We ran WC on a (001)-oriented baddeleyite-type titanium dioxide surface (space group P21/c) (5.0 Å thick film) (remark: doubtful: it includes the strain energy of another functional's geometry) and found that its surface energy is 0.89 J/m2. When TiO2 (rutile, P42/mnm) is measured, the mean surface energy is 2.2 J/m² (anhydrous surface).
When a (001)-oriented bct indium surface (20.2 Å thick film) is calculated with vdW-DF-cx (remark: doubtful: it includes the strain energy of another functional's geometry), the surface energy is 0.58 J/m2. In experiments on In (I4/mmm), the mean surface energy is 0.674 J/m² (high temperature, near melting point).
When a (110)-oriented ordered Cs0.5Rb0.5 surface (space group Pm-3m) (20.3 Å thick film) is calculated with DFT-PBEsol (remark: doubtful: it includes the strain energy of another functional's geometry), the surface energy is 0.08 J/m2.
We ran SevenNet-l3i5 (machine-learned potential) on the (11-20) surface of TaSiC2 (space group P3m1) (6.4 Å film) and found that its surface energy is 1.74 J/m2.
We ran PET-OMAD-S (machine-learned potential) on a (11-20)-oriented Br1 Mg2 P1 surface (space group R3m) (8.5 Å thick film) and found that its surface energy is 0.35 J/m2.
We ran DFT-PBE on a (110)-oriented cubic aluminum antimonide surface (13.1 Å thick film) (remark: doubtful: it includes the strain energy of another functional's geometry) and found that its surface energy is 0.58 J/m2.
We ran DFT-PBEsol on the (11-20) surface plane of HfMoN2 (hafnium molybdenum nitride) (space group P-6m2) (7.4 Å thick film) and found that its surface energy is 1.77 J/m2.
When the (0001) surface of Ni3S2 (space group R32) (14.0 Å film) is calculated with PET-OMat-S (machine-learned potential), the surface energy is 1.14 J/m2.
We ran DFT-PBEsol on the (11-20) surface of delafossite LaCuO2 (space group R-3m) (9.6 Å film) (remark: doubtful: it includes the strain energy of another functional's geometry) and found that its surface energy is 0.78 J/m2.
We ran PW91 on a (001)-oriented H1 I1 Li2 O1 surface (space group Pnma) (13.0 Å thick film) (remark: doubtful: it includes the strain energy of another functional's geometry) and found that its surface energy is 0.19 J/m2.
We ran DFT-PBE on a (10-10)-oriented 1T-nickel ditelluride surface (space group P-3m1) (6.7 Å thick film) and found that its surface energy is 0.35 J/m2.
When a (11-20)-oriented C1 N1 Ta2 surface (space group P3m1) (4.8 Å thick film) is calculated with DFT (LDA) (remark: doubtful: it includes the strain energy of another functional's geometry), the surface energy is 1.92 J/m2.
We ran DFT-r2SCAN on a (110)-oriented C1 Cr2 N1 Nb2 surface (space group P4mm) (8.6 Å thick film) and found that its surface energy is 2.01 J/m2.
When a (001)-oriented Ge2 O6 Sn1 surface (space group C2/c) (10.6 Å thick film) is calculated with DFT-PBEsol, the surface energy is 1.34 J/m2.
We ran DFT-PBE on the (100) surface plane of Ru2Ir intermetallic (space group Immm) (5.4 Å thick film) and found that its surface energy is 2.90 J/m2.
We ran PET-OMat-S (machine-learned potential) on the (001) surface of SrSi2 (space group P4332) (4.9 Å film) and found that its surface energy is 0.72 J/m2.
We ran DFT-PBEsol on the (0001) surface plane of NaBi3 intermetallic (space group P63/mmc) (8.4 Å thick film) and found that its surface energy is 0.28 J/m2.
When a (11-20)-oriented ordered Ga0.5Al0.5N surface (space group P3m1) (9.5 Å thick film) is calculated with DFT (LDA) (remark: doubtful: it includes the strain energy of another functional's geometry), the surface energy is 2.23 J/m2.
When a (110)-oriented zinc blende gallium arsenide surface (space group F-43m) (4.1 Å thick film) is calculated with PET-OMat-S (machine-learned potential), the surface energy is 0.44 J/m2. In the lab, it shows a surface energy of 0.86 J/m² (zinc-blende, (110) face).
When the (110) surface plane of HfSnO4 (hafnium tin oxide) (space group I41/amd) (9.6 Å thick film) is calculated with DFT-r2SCAN, the surface energy is 1.13 J/m2.
When the (100) surface plane of MnCoB2 (manganese cobalt boride) (space group Pmn21) (9.1 Å thick film) is calculated with SevenNet-l3i5 (machine-learned potential), the surface energy is 2.63 J/m2.
When the (100) surface plane of TiPd2Ag intermetallic (space group Pmmn) (9.2 Å thick film) is calculated with MACE-MPA-0 (machine-learned potential), the surface energy is 1.31 J/m2.
When the (11-20) surface plane of MoRuN2 (molybdenum ruthenium nitride) (space group P63/mmc) (5.7 Å thick film) is calculated with optB88-vdW (remark: doubtful: it includes the strain energy of another functional's geometry), the surface energy is 2.13 J/m2.
We ran DFT-PBEsol on the (001) surface plane of Ru2Rh intermetallic (space group Cmcm) (6.4 Å thick film) and found that its surface energy is 2.85 J/m2.